First-principles data

At the ωB97M-V/SMD//B3LYP-D4 level, WO$_{2}$(OH)-OWO$_{2}$OH + HF$_{2}$⁻ + NH$_{4}$⁺ in water, first intermediate of W-O bond cleavage (cluster model of WO$_{3}$) (3 further explicit waters, etchant at 1 mol/L, its parts already together, a path on which the metal first binds the new group; at this point: with the bond whole and a new group other than water on the metal) shows a W-O Wiberg bond order (bond to the leaving group) of 0.86 and a W-F Wiberg bond order (new bond) of 0.57. At the transition-state theory on rev-vdW-DF2//r2SCAN+rVV10 level, the reaction O-Mn(iPr-amd)* + H2O → O-Mn(OH)* + HiPr-amd (co-reactant's ligand exchange; following O-H* + Mn(iPr-amd)2 → O-Mn(iPr-amd)* + HiPr-amd; the grafted Mn is bonded to one O and one OH of the surface; iPr-amd = N,N'-diisopropylacetamidinato) on hydroxylated (101) surface of α-cristobalite SiO$_{2}$, 4.9 OH nm⁻², all single silanols (lateral cell area of 1.63 nm²) (remark: r2SCAN+rVV10 missed its lab check on barriers; a higher saddle may lie on the way; a lower path may exist; the products lie above the transition state; the saddle may be that of another motion) shows a log10 of the rate constant of crossing the barrier in s⁻¹ (from the adsorbed state, 300 °C) of 8.7 and a log10 of the rate constant of crossing the barrier in s⁻¹ (from the adsorbed state, 400 °C) of 9.6. According to DFT-r2SCAN, a complex of a substitutional Si impurity at the Zr site and a substitutional Si impurity at the Zr site (SiZr–SiZr) in monoclinic zirconium dioxide (space group No. 14) (charge +1, C1 symmetry, local vibrational mode: the 2nd highest of 3) (remark: its lab check passed, but had no case like this) has a harmonic wavenumber of 901 cm-1, a harmonic wavenumber (72-site cell, one k-point) of 900 cm-1 and a harmonic wavenumber (³⁰Si in place of ²⁸Si at both of the defect's Si) of 887 cm-1. At the rev-vdW-DF2 level, Rh(cyclo[CH2CHCHCHCHCH])(MeCp) adsorbed on Rh(100) (remark: a bond is so stretched that an adsorbate may be little more than its pieces) shows a shortest bond from adsorbate Rh to surface Rh of 2.50 Å, a shortest bond from adsorbate C to surface Rh of 2.11 Å, a longest C-C bond length within the adsorbate of 1.53 Å and a longest Rh-C bond length within the adsorbate of 2.17 Å.